{"formula": "SrSnTe2", "sg": "C2/m", "xc": "DFT-r2SCAN", "E_f [eV/atom]": -1.1}